First-principles data

clean (001) surface of C54-phase TiSi2 compared with an amorphous SiO2 surface bearing 4.1 OH/nm², initial uptake of MoCl5 after the inhibitor bis(dimethylamino)dimethylsilane (100 Pa; a layer with a one-molecule gap in each cell wherever it stays), P_prec = 10 Pa by transition-state theory on optB88-vdW//r2SCAN+rVV10 (no better than guessing on published processes) (remark: r2SCAN+rVV10 missed its lab check on sticking probabilities; first steps on ideal surfaces, not a film's selectivity; one patch of a glass that a learned potential made; the slab has a lower form; this approach missed its lab check on selectivity) => decades of uptake selectivity, TiSi2(001) over SiO2, at 250 °C 4.1